Computed values

Compound	System	Theory	Remark	Partial charge of the attacked gallium from Bader analysis [e]	q_Bader(leaving O) [e]	Bader effective charge of the F atom originating from the molecule [e]	Bader charge on the transferred H atom [e]
a-Ga2O3	reaction Ga-O + HF → Ga-F + H-O of one molecule with one Ga-O bond, at one 1.84 Å bond picked for a low transition state, with the attacked Ga bonded to 4 O, and the leaving O to 3 Ga at angles of 94° and 118° to the bond, in the product	r2SCAN+rVV10	a learned potential made the glass; other bonds change too; the attacked bond doesn't fully break	2.01	-1.32	-0.79	0.68